DFT results

| Compound | System | Theory | Force pulling the W back (at 192.06 fs) [eV/Å] | Force pulling the W back (at 246.06 fs) [eV/Å] |
|---|---|---|---|---|
| bare (100) face of W | recoil ejection of W from the surface, topmost W, 9-fold coordinated to W atoms of the surface, recoiling along the outward normal with an initial 8.911 eV, lateral cell area 0.80 nm², 0 K, single MD trajectory | r²SCAN molecular dynamics | 0.83 | 0.43 |